First-principles data

ordered AlSe$_{0.5}$S$_{0.5}$ (space group #156), nanosheet, thickness 1 layer by DFT (LDA) → theoretical band gap 1.99 eV